Simulation summary

With DFT (r2SCAN), we obtain for Ti$_{2}$MnCo$_{3}$ (Cmmm) a ħω_p of 3.66 eV, a root-mean-square Fermi velocity of 4.64 ×10⁵ m/s, a ρ·λ of 17.7 ×10⁻¹⁶ Ω m², a lowest free-carrier plasma energy of 3.28 eV, a ħω_p (max) of 4.24 eV and a best-axis ρλ of 13.3 ×10⁻¹⁶ Ω m².

With r²SCAN+rVV10, we obtain for Sr$_{2}$PtSbN (P4/mmm) a DOS(E$_{F}$) (with SOC) of 0.26 per eV per atom.

Calculations on Ba2EuCl7 (P21/c) with r²SCAN+rVV10 yield a local magnetic moment on Eu of 6.16 Bohr magnetons.

With r²SCAN+rVV10 shifted to the HSE06 gap, we obtain for Al$_{2}$S$_{2}$BrCl (Cm) a refractive index at 589 nm at 56° to the c axis of 1.92, a refractive index n along [010] at λ = 589 nm of 1.98 and a refractive index at 589 nm in a direction 29° from the a axis of 2.01.

With r²SCAN shifted to the HSE06 gap, we obtain for RbBaPO$_{4}$ (Pnma) a real part of the refractive index for E ∥ a at 589 nm of 1.69, a refractive index n along [010] at λ = 589 nm of 1.68 and a refractive index n$_{c}$ at 589 nm of 1.68.

With DFT (r2SCAN), we obtain for BaPd$_{2}$O$_{4}$ (I4$_{1}$/a) a ρλ along the worst axis of 33.1 ×10⁻¹⁶ Ω m² and a transport spin polarisation of -98 %.

With r²SCAN shifted to the HSE06 gap, we obtain for Na3CrH6 (R-3) an ordinary-ray index of refraction at a wavelength of 589 nm of 1.75 and a refractive index n$_{c}$ at 589 nm of 1.76.

With DFT (r2SCAN), we obtain for TiV$_{14}$Cr (Cmmm) a distance between nearest vanadium atoms of 2.52 Å, a nearest-neighbour bond length d(Ti–V) of 2.60 Å and a nearest-neighbour bond length d(V–Cr) of 2.60 Å.

With DFT (r2SCAN), we obtain for Hf$_{3}$Cu$_{2}$In$_{3}$ (P$\bar{6}$2m) a DOS(E$_{F}$) (with SOC) of 0.58 per eV per atom.

Calculations on CsBaSb (P6$_{3}$/mmc) with r²SCAN+rVV10 yield an unsigned quadrupole coupling constant (QCC) of Ba of 28.6 MHz, a highest ν$_{NQR}$(Ba) of 14.3 MHz, an EFG V$_{zz}$ (Sb) of 1.18 ×10²¹ V/m², a η of the EFG at Sb of 0.00, an unsigned quadrupole coupling constant (QCC) of Sb of 15.4 MHz and a highest ν$_{NQR}$(Sb) of 4.63 MHz.

Calculations on FrLa(SeO$_{4}$)$_{2}$ (P$\bar{3}$) with DFT (r2SCAN) yield an average Bader volume per Fr atom of 42.7 Å³, an average Bader volume per La atom of 19.6 Å³, an average Bader volume per Se atom of 8.6 Å³ and an average Bader volume per O atom of 19.4 Å³.

With DFT (r2SCAN), we obtain for SrNiPd2Ga4 (R-3m) an ε″ (interband, 0.5 eV) of 35, an ε″ (interband, 0.75 eV) of 48, an ε″ (interband, 1 eV) of 26, an ε″ (interband, 1.25 eV) of 16, an ε″ (interband, 1.5 eV) of 14 and an ε″ (interband, 2 eV) of 12.

With DFT (r2SCAN), we obtain for ZrTiGa (P4/nmm) a G of 67.6 GPa, a Young's modulus of elasticity of 171 GPa, a Poisson coefficient of 0.26, a ρ$_{calc}$ of 6.18 g/cm3, a bulk modulus (K) of 118 GPa and a universal anisotropy factor A$_{U}$ of 1.7.

With DFT (r2SCAN), we obtain for La$_{2}$Mg$_{4}$RhAg (Amm2) a silver 4d occupation number per atom of 9.8 and an occupied Ag 4d band center relative to the Fermi level of -5.51 eV.

Calculations on Sr2PtZn3 (Fmmm) with DFT (r2SCAN) yield a G of 17.8 GPa, a Young's modulus of elasticity of 47.5 GPa, a Poisson coefficient of 0.34, a ρ$_{calc}$ of 6.49 g/cm3, a bulk modulus (K) of 45.5 GPa and a universal anisotropy factor A$_{U}$ of 0.23.

With DFT (r2SCAN), we obtain for KNa2CuF6 (P21/c) a spontaneous magnetization of 0.17 T.

With hybrid DFT (HSE06), we obtain for Ni3FeS4 (P-43m) a calculated energy gap for one spin direction of 1.76 eV.

Calculations on Sc$_{5}$As$_{2}$Se (Pnma) with DFT (r2SCAN) yield a ħω_p of 1.78 eV, a root-mean-square Fermi velocity of 1.96 ×10⁵ m/s, a ρ·λ of 31.6 ×10⁻¹⁶ Ω m², a lowest free-carrier plasma energy of 1.36 eV, a ħω_p (max) of 2.31 eV and a best-axis ρλ of 20.3 ×10⁻¹⁶ Ω m².

Calculations on NaCl-type MgTe with r²SCAN+rVV10 yield an effective mass of electrons of 0.24 m_e.

Calculations on HoCuO$_{3}$ (Pbcm) with DFT (r2SCAN) yield an average Bader volume per Ho atom of 12.5 Å³, an average Bader volume per Cu atom of 10.4 Å³ and an average Bader volume per O atom of 12.1 Å³.

With r²SCAN+rVV10, we obtain for SeS$_{2}$ (P1) a C45 of -1.1 GPa, a C46 of 0.0 GPa and a C56 of 0.1 GPa.

Calculations on Er$_{2}$Mg$_{2}$Ru (I4/mmm) with DFT (r2SCAN) yield an Er 5d PDOS at E$_{F}$ (states/eV/Er atom) of 0.46 and a Ru 4d PDOS at E$_{F}$ (states/eV/Ru atom) of 0.37.

With r²SCAN+rVV10, we obtain for C$_{13}$H$_{15}$CuN$_{3}$O$_{5}$ (Pc) a bulk modulus B of 16 GPa.

With DFT (r2SCAN), we obtain for Y$_{3}$GeS$_{2}$ (Immm) a C11 of 157 GPa, a C12 of 26.1 GPa, a C13 of 68.7 GPa, a C22 of 211 GPa, a C23 of 25.2 GPa and a C33 of 153 GPa.